{"compound": "W3NbS8", "space_group": "Pmm2", "system": "neutral W vacancy (site 2 of 3), vs. pure elements, 24 atoms/cell", "method": "rev-vdW-DF2", "remark": "doubtful: it includes the strain energy of another functional's geometry", "formation energy [eV]": 6.17}